DFT results

[r²SCAN+rVV10] C2H7N4O5PZn (P21/c): electron mass within layers = 5.0 m_e, electron density of states mass = 8.2 m_e, effective density of conduction states at 300 K = 5.8e+20 per cm³, distance to the next conduction band = 0.00 eV, hole mass = 33 m_e, hole mass within layers = 26 m_e